Relaxed structures from a DFT study of S on C's site at the Si core of the 30° Shockley partial in SiC (F-43m)

They can include metastable forms and reference structures, such as a clean host or a free molecule. Learned potentials proposed many of the starting structures, and made any amorphous part.

The defect in the perfect supercell (C287SSi288, charge +2), relaxed in r2SCAN:
576
Lattice="16.0065 -15.0911 0 16.0065 15.0911 0 0 0 12.3218" pbc="T T T"
C 16.01 -13.201 0
Si 17.791 -12.574 0.001
C 12.449 -10.686 0
C 17.785 -10.688 0
Si 14.23 -10.056 0.001
Si 19.563 -10.064 0.001
C 8.892 -8.173 0
C 14.227 -8.173 0
C 19.561 -8.175 0.001
Si 21.334 -7.554 0.003
Si 10.671 -7.543 0
Si 16.005 -7.545 0
C 10.67 -5.659 0
C 16.005 -5.659 0
C 21.339 -5.66 0
Si 7.115 -5.03 0
Si 12.448 -5.03 0
Si 17.779 -5.031 0
Si 23.107 -5.047 0.017
C 7.115 -3.144 0
C 12.448 -3.145 0
C 17.78 -3.144 0
C 23.087 -3.145 0.015
C 28.488 -3.145 0.019
Si 3.565 -2.514 0.001
Si 8.893 -2.517 0
Si 14.224 -2.517 0
Si 19.549 -2.512 0.001
C 3.56 -0.629 0
C 8.893 -0.631 0
C 14.227 -0.63 0
C 19.559 -0.628 0
C 24.889 -0.597 0.015
C 30.244 -0.624 0.002
Si 0.017 0.007 0.002
Si 5.34 -0.002 0
Si 10.671 -0.005 0
Si 16.002 0 0
Si 21.327 0.01 0.004
Si 26.688 0.018 0.017
C 5.336 1.885 0
C 10.671 1.883 0
C 16.005 1.886 0
C 21.339 1.89 0
C 26.677 1.89 0
Si 7.115 2.507 0.001
Si 12.45 2.507 0.001
Si 17.781 2.517 0
Si 23.113 2.528 0.001
Si 28.461 2.526 0.003
C 7.113 4.396 0
C 12.451 4.396 0.001
C 17.784 4.402 0
C 23.119 4.406 -0.001
Si 8.891 5.011 0.002
Si 14.23 5.023 0.001
Si 19.561 5.033 0
Si 24.898 5.036 0
C 8.892 6.906 0.002
C 14.229 6.914 0.001
C 19.563 6.918 0
Si 10.682 7.494 0.017
Si 16.012 7.542 0.001
Si 21.342 7.548 0
C 10.683 9.402 0.019
C 16.009 9.431 0.001
C 21.342 9.433 0
Si 12.473 10.044 0
Si 17.793 10.061 0.001
C 17.791 11.947 0.001
Si 14.28 12.583 0.017
Si 24.756 -2.414 0.24
Si 15.123 -12.571 1.541
C 15.117 -10.688 1.54
C 20.453 -10.69 1.54
Si 11.561 -10.055 1.541
Si 16.896 -10.06 1.541
C 11.56 -8.173 1.54
C 16.894 -8.175 1.54
C 22.23 -8.177 1.541
Si 8.003 -7.542 1.54
Si 13.338 -7.544 1.54
Si 18.67 -7.548 1.542
C 8.003 -5.659 1.54
C 13.338 -5.66 1.54
C 18.67 -5.66 1.54
C 24.007 -5.663 1.544
Si 9.782 -5.03 1.54
Si 15.114 -5.031 1.54
Si 20.441 -5.034 1.544
C 4.449 -3.144 1.541
C 9.782 -3.145 1.54
C 15.114 -3.145 1.54
C 20.434 -3.146 1.545
Si 6.229 -2.516 1.54
Si 11.559 -2.517 1.54
Si 16.888 -2.515 1.54
C 0.895 -0.628 1.542
C 6.226 -0.63 1.54
C 11.56 -0.631 1.54
C 16.892 -0.629 1.54
C 22.223 -0.623 1.545
C 27.57 -0.625 1.544
Si 2.676 0.001 1.541
Si 8.005 -0.004 1.541
Si 13.337 -0.004 1.54
Si 18.665 0.003 1.541
Si 29.357 0.009 1.545
C 2.67 1.887 1.541
C 8.004 1.884 1.541
C 13.339 1.883 1.541
C 18.672 1.888 1.54
C 24.005 1.905 1.545
C 29.347 1.889 1.54
Si 4.449 2.513 1.541
Si 9.783 2.506 1.541
Si 15.116 2.512 1.54
Si 20.446 2.522 1.541
Si 25.788 2.528 1.544
C 9.783 4.396 1.542
C 15.117 4.4 1.541
C 20.451 4.404 1.54
C 25.788 4.405 1.54
Si 6.223 5.023 1.542
Si 11.564 5.012 1.545
Si 16.896 5.029 1.54
Si 22.228 5.037 1.54
C 16.896 6.917 1.54
C 22.231 6.919 1.54
Si 7.999 7.531 1.545
Si 13.347 7.536 1.543
Si 18.676 7.546 1.54
C 13.341 9.43 1.542
C 18.676 9.432 1.541
Si 15.129 10.057 1.543
Si 20.456 10.062 1.54
Si 16.914 12.578 1.545
Si 25.777 -5.047 1.556
C 25.79 -3.145 1.571
Si 22.186 -2.507 1.569
Si 27.579 -2.499 1.556
Si 23.987 0.04 1.569
C 11.567 6.903 1.55
C 15.132 11.945 1.55
C 16.008 -13.204 3.081
Si 17.788 -12.575 3.081
C 12.449 -10.688 3.081
C 17.785 -10.69 3.081
Si 14.229 -10.058 3.081
Si 19.563 -10.063 3.081
C 8.892 -8.172 3.08
C 14.227 -8.174 3.08
C 19.562 -8.175 3.081
Si 21.337 -7.55 3.082
Si 10.67 -7.543 3.081
Si 16.004 -7.546 3.081
C 10.67 -5.659 3.08
C 16.004 -5.66 3.081
C 21.339 -5.66 3.081
Si 7.115 -5.029 3.08
Si 12.448 -5.03 3.08
Si 17.778 -5.031 3.081
Si 23.11 -5.034 3.087
C 7.116 -3.144 3.08
C 12.448 -3.145 3.08
C 17.776 -3.145 3.082
C 23.114 -3.143 3.085
C 28.459 -3.145 3.08
Si 3.565 -2.515 3.082
Si 8.894 -2.517 3.08
Si 14.224 -2.517 3.08
Si 19.544 -2.512 3.086
Si 24.887 -2.507 3.117
C 3.56 -0.629 3.081
C 8.893 -0.63 3.081
C 14.227 -0.631 3.08
C 19.556 -0.627 3.082
C 24.895 -0.623 3.085
C 30.237 -0.628 3.081
Si 0.008 0.003 3.082
Si 5.34 -0.001 3.081
Si 10.671 -0.004 3.081
Si 16.001 0 3.08
Si 21.326 0.011 3.086
Si 26.678 0.011 3.087
C 5.337 1.886 3.081
C 10.672 1.883 3.081
C 16.005 1.886 3.08
C 21.338 1.892 3.082
C 26.677 1.89 3.081
Si 7.115 2.51 3.081
Si 12.45 2.507 3.082
Si 17.781 2.517 3.08
Si 23.111 2.532 3.086
Si 28.458 2.522 3.082
C 7.114 4.4 3.081
C 12.452 4.396 3.083
C 17.784 4.402 3.08
C 23.118 4.409 3.082
Si 8.892 5.021 3.082
Si 14.23 5.025 3.081
Si 19.561 5.034 3.08
Si 24.897 5.037 3.081
C 8.893 6.914 3.081
C 14.23 6.915 3.082
C 19.564 6.918 3.08
Si 10.672 7.534 3.085
Si 16.011 7.543 3.081
Si 21.342 7.549 3.08
C 10.673 9.429 3.081
C 16.009 9.431 3.082
C 21.343 9.433 3.08
Si 12.454 10.057 3.083
Si 17.791 10.06 3.081
C 17.791 11.947 3.083
Si 14.239 12.579 3.085
Si 15.121 -12.573 4.621
C 15.117 -10.689 4.621
C 20.453 -10.69 4.621
Si 11.56 -10.056 4.621
Si 16.896 -10.06 4.621
C 11.559 -8.174 4.621
C 16.895 -8.175 4.621
C 22.231 -8.176 4.621
Si 8.003 -7.542 4.621
Si 13.337 -7.544 4.621
Si 18.67 -7.547 4.621
C 8.003 -5.658 4.621
C 13.337 -5.66 4.621
C 18.671 -5.66 4.621
C 24.009 -5.66 4.621
Si 9.782 -5.03 4.621
Si 15.113 -5.031 4.621
Si 20.443 -5.032 4.621
Si 25.786 -5.039 4.621
C 4.45 -3.144 4.621
C 9.782 -3.145 4.621
C 15.112 -3.145 4.621
C 20.444 -3.143 4.621
C 25.793 -3.148 4.621
Si 6.229 -2.516 4.621
Si 11.559 -2.517 4.621
Si 16.885 -2.515 4.621
Si 22.213 -2.509 4.621
Si 27.574 -2.51 4.621
C 0.892 -0.629 4.621
C 6.227 -0.629 4.621
C 11.56 -0.631 4.621
C 16.891 -0.629 4.621
C 22.225 -0.624 4.621
C 27.567 -0.628 4.621
Si 2.674 0.001 4.621
Si 8.005 -0.003 4.621
Si 13.337 -0.004 4.621
Si 18.663 0.004 4.621
Si 23.997 0.015 4.621
Si 29.351 0.006 4.621
C 2.669 1.886 4.621
C 8.004 1.885 4.621
C 13.34 1.882 4.621
C 18.671 1.889 4.621
C 24.006 1.894 4.621
C 29.346 1.888 4.621
Si 4.448 2.513 4.621
Si 9.783 2.509 4.621
Si 15.116 2.512 4.621
Si 20.445 2.523 4.621
Si 25.786 2.525 4.621
C 9.783 4.399 4.621
C 15.118 4.4 4.621
C 20.451 4.406 4.621
C 25.787 4.405 4.621
Si 6.224 5.025 4.621
Si 11.562 5.021 4.621
Si 16.896 5.029 4.621
Si 22.227 5.04 4.621
C 11.562 6.914 4.621
C 16.897 6.916 4.621
C 22.23 6.921 4.621
Si 8 7.538 4.621
Si 13.342 7.541 4.621
Si 18.677 7.546 4.621
C 13.339 9.431 4.621
C 18.676 9.432 4.621
Si 15.123 10.059 4.621
Si 20.456 10.062 4.621
C 15.12 11.946 4.621
Si 16.905 12.577 4.621
Si 24.887 -2.507 6.125
C 16.008 -13.204 6.161
Si 17.788 -12.575 6.16
C 12.449 -10.688 6.161
C 17.785 -10.69 6.161
Si 14.229 -10.058 6.16
Si 19.563 -10.063 6.16
C 8.892 -8.172 6.161
C 14.227 -8.174 6.161
C 19.562 -8.175 6.161
Si 21.337 -7.55 6.16
Si 10.67 -7.543 6.161
Si 16.004 -7.546 6.161
C 10.67 -5.659 6.161
C 16.004 -5.66 6.161
C 21.339 -5.66 6.16
Si 7.115 -5.029 6.161
Si 12.448 -5.03 6.161
Si 17.778 -5.031 6.16
Si 23.11 -5.034 6.155
C 7.116 -3.144 6.161
C 12.448 -3.145 6.161
C 17.776 -3.145 6.16
C 23.114 -3.143 6.157
C 28.459 -3.145 6.161
Si 3.565 -2.515 6.16
Si 8.894 -2.517 6.161
Si 14.224 -2.517 6.161
Si 19.544 -2.512 6.156
C 3.56 -0.629 6.16
C 8.893 -0.63 6.161
C 14.227 -0.631 6.161
C 19.556 -0.627 6.16
C 24.895 -0.623 6.157
C 30.237 -0.628 6.16
Si 0.008 0.003 6.16
Si 5.34 -0.001 6.16
Si 10.671 -0.005 6.161
Si 16.001 0 6.161
Si 21.326 0.011 6.155
Si 26.678 0.011 6.154
C 5.337 1.886 6.161
C 10.672 1.883 6.16
C 16.005 1.886 6.161
C 21.337 1.892 6.16
C 26.677 1.89 6.16
Si 7.115 2.51 6.16
Si 12.45 2.507 6.16
Si 17.781 2.517 6.161
Si 23.111 2.532 6.156
Si 28.458 2.522 6.159
C 7.114 4.4 6.161
C 12.452 4.396 6.158
C 17.784 4.402 6.161
C 23.118 4.409 6.16
Si 8.892 5.021 6.16
Si 14.23 5.025 6.16
Si 19.561 5.034 6.161
Si 24.897 5.037 6.16
C 8.893 6.914 6.16
C 14.23 6.915 6.16
C 19.563 6.918 6.161
Si 10.672 7.534 6.157
Si 16.011 7.543 6.16
Si 21.342 7.549 6.161
C 10.673 9.429 6.161
C 16.009 9.431 6.16
C 21.343 9.433 6.161
Si 12.454 10.057 6.159
Si 17.791 10.06 6.16
C 17.791 11.947 6.158
Si 14.239 12.579 6.157
Si 15.123 -12.571 7.7
C 15.117 -10.688 7.701
C 20.453 -10.69 7.701
Si 11.561 -10.055 7.7
Si 16.896 -10.06 7.701
C 11.56 -8.173 7.701
C 16.894 -8.175 7.701
C 22.23 -8.177 7.701
Si 8.003 -7.542 7.701
Si 13.338 -7.544 7.701
Si 18.67 -7.548 7.7
C 8.003 -5.659 7.701
C 13.338 -5.66 7.701
C 18.67 -5.66 7.701
C 24.007 -5.663 7.698
Si 9.782 -5.03 7.701
Si 15.114 -5.031 7.701
Si 20.441 -5.034 7.697
Si 25.777 -5.047 7.686
C 4.449 -3.144 7.701
C 9.782 -3.145 7.701
C 15.114 -3.145 7.702
C 20.434 -3.146 7.696
C 25.79 -3.145 7.671
Si 6.228 -2.516 7.701
Si 11.559 -2.517 7.701
Si 16.888 -2.515 7.701
Si 22.186 -2.507 7.673
Si 27.579 -2.499 7.686
C 0.895 -0.628 7.699
C 6.226 -0.63 7.701
C 11.56 -0.631 7.701
C 16.892 -0.629 7.702
C 22.223 -0.623 7.697
C 27.57 -0.625 7.698
Si 2.676 0.001 7.7
Si 8.005 -0.004 7.701
Si 13.337 -0.004 7.701
Si 18.665 0.003 7.7
Si 23.987 0.04 7.673
Si 29.357 0.009 7.696
C 2.67 1.887 7.701
C 8.004 1.884 7.701
C 13.339 1.883 7.701
C 18.672 1.888 7.701
C 24.005 1.905 7.696
C 29.347 1.889 7.701
Si 4.449 2.513 7.701
Si 9.783 2.506 7.7
Si 15.116 2.512 7.701
Si 20.446 2.522 7.7
Si 25.788 2.528 7.697
C 9.783 4.396 7.699
C 15.117 4.4 7.701
C 20.451 4.404 7.702
C 25.788 4.405 7.701
Si 6.223 5.023 7.7
Si 11.564 5.012 7.697
Si 16.896 5.029 7.701
Si 22.228 5.037 7.701
C 11.567 6.903 7.691
C 16.896 6.917 7.701
C 22.23 6.919 7.702
Si 7.999 7.531 7.696
Si 13.347 7.536 7.698
Si 18.676 7.546 7.701
C 13.341 9.43 7.7
C 18.676 9.432 7.701
Si 15.129 10.057 7.698
Si 20.456 10.062 7.701
C 15.133 11.945 7.691
Si 16.914 12.578 7.696
Si 24.756 -2.414 9.002
C 16.01 -13.201 9.241
Si 17.791 -12.574 9.241
C 12.449 -10.686 9.241
C 17.785 -10.688 9.241
Si 14.23 -10.056 9.241
Si 19.563 -10.064 9.241
C 8.892 -8.173 9.242
C 14.227 -8.173 9.241
C 19.561 -8.175 9.241
Si 21.334 -7.554 9.238
Si 10.671 -7.543 9.241
Si 16.005 -7.545 9.241
C 10.67 -5.659 9.241
C 16.005 -5.659 9.242
C 21.339 -5.66 9.241
Si 7.115 -5.03 9.241
Si 12.448 -5.03 9.241
Si 17.779 -5.031 9.241
Si 23.107 -5.046 9.225
C 7.115 -3.144 9.241
C 12.448 -3.145 9.242
C 17.78 -3.144 9.242
C 23.087 -3.145 9.226
C 28.488 -3.145 9.222
Si 3.565 -2.514 9.241
Si 8.893 -2.517 9.241
Si 14.224 -2.517 9.242
Si 19.549 -2.512 9.241
C 3.56 -0.629 9.241
C 8.893 -0.631 9.241
C 14.227 -0.63 9.242
C 19.559 -0.628 9.241
C 24.889 -0.597 9.226
C 30.244 -0.624 9.239
Si 0.017 0.008 9.239
Si 5.34 -0.002 9.241
Si 10.671 -0.005 9.241
Si 16.002 0 9.242
Si 21.328 0.01 9.238
Si 26.688 0.018 9.224
C 5.336 1.885 9.241
C 10.671 1.883 9.241
C 16.005 1.886 9.242
C 21.339 1.89 9.241
C 26.677 1.89 9.241
Si 7.114 2.507 9.241
Si 12.45 2.507 9.241
Si 17.781 2.517 9.241
Si 23.113 2.528 9.241
Si 28.461 2.526 9.238
C 7.113 4.396 9.241
C 12.451 4.396 9.24
C 17.784 4.402 9.242
C 23.119 4.406 9.242
Si 8.891 5.011 9.239
Si 14.23 5.023 9.241
Si 19.561 5.033 9.242
Si 24.898 5.036 9.241
C 8.892 6.906 9.24
C 14.229 6.914 9.241
C 19.563 6.918 9.242
Si 10.682 7.494 9.224
Si 16.012 7.542 9.241
Si 21.342 7.548 9.242
C 10.683 9.402 9.223
C 16.009 9.431 9.241
C 21.342 9.433 9.241
Si 12.473 10.044 9.242
Si 17.793 10.061 9.241
C 17.791 11.947 9.24
Si 14.28 12.583 9.224
Si 15.13 -12.564 10.781
C 15.12 -10.684 10.782
C 20.45 -10.694 10.782
Si 11.56 -10.056 10.782
Si 16.898 -10.057 10.782
C 11.559 -8.174 10.782
C 16.895 -8.173 10.782
C 22.219 -8.187 10.782
Si 8.003 -7.543 10.782
Si 13.338 -7.544 10.782
Si 18.671 -7.547 10.782
C 8.003 -5.659 10.782
C 13.338 -5.66 10.782
C 18.673 -5.659 10.782
C 23.987 -5.688 10.782
Si 25.788 -5.332 10.782
Si 9.782 -5.03 10.782
Si 15.114 -5.03 10.782
Si 20.444 -5.032 10.782
C 4.449 -3.144 10.782
C 9.782 -3.145 10.782
C 15.115 -3.145 10.782
C 20.448 -3.144 10.782
S 25.79 -3.145 10.782
Si 6.228 -2.516 10.782
Si 11.559 -2.517 10.782
Si 16.888 -2.515 10.782
Si 22.205 -2.499 10.782
Si 27.851 -2.414 10.782
C 0.895 -0.627 10.782
C 6.226 -0.63 10.782
C 11.56 -0.631 10.782
C 16.893 -0.629 10.782
C 22.224 -0.624 10.782
C 27.587 -0.597 10.782
Si 2.676 0.001 10.782
Si 8.005 -0.004 10.782
Si 13.337 -0.004 10.782
Si 18.666 0.003 10.782
Si 23.986 0.019 10.782
Si 29.386 0.038 10.782
C 2.669 1.886 10.782
C 8.003 1.883 10.782
C 13.339 1.883 10.782
C 18.672 1.888 10.782
C 24.008 1.89 10.782
C 29.353 1.903 10.782
Si 4.448 2.511 10.782
Si 9.782 2.505 10.782
Si 15.116 2.512 10.782
Si 20.446 2.521 10.782
Si 25.787 2.524 10.782
C 9.782 4.395 10.782
C 15.117 4.4 10.782
C 20.451 4.404 10.782
C 25.788 4.403 10.782
Si 6.219 5.014 10.782
Si 11.563 5.011 10.782
Si 16.896 5.029 10.782
Si 22.228 5.037 10.782
C 11.563 6.906 10.782
C 16.896 6.917 10.782
C 22.23 6.919 10.782
Si 7.982 7.495 10.782
Si 13.347 7.532 10.782
Si 18.676 7.546 10.781
C 13.345 9.428 10.782
C 18.675 9.432 10.782
Si 15.133 10.057 10.782
Si 20.456 10.062 10.782
C 15.128 11.948 10.782
Si 16.915 12.579 10.782
